Simulation summary

With B3LYP-D4/C-PCM, we obtain for the transition state in the aqueous cleavage of the Al-N bond of Al(OH)2(H2O)-NHAl(OH)2(H2O) (a cluster model of AlN) by HCl (3 further explicit waters, etchant at 1 mol/L, its parts already together, direct path with no adduct; at this point: Al-Cl forms and Al-N breaks) an Al–N distance to the leaving group of 3.108 Å, a magnitude of the imaginary frequency ν‡ of 102 cm^-1, a length of the forming Al–Cl bond of 2.233 Å and a ∠(incoming group···central atom–leaving group) of 176 degrees.

Calculations on the transition state of the gas-phase ligand exchange Ir(Me-amd)(CO)2 + AlCl3 → IrCl(CO)2 + Al(Me-amd)Cl2 (singlet path, step 1 of 2; Me-amd: N,N'-dimethylacetamidinate) with ωB97X-D3(BJ) yield an aluminum–nitrogen distance for the bond that the reaction forms of 1.89 Å and a Mayer bond order (MBO) of the Al–N bond created during the reaction of 0.76.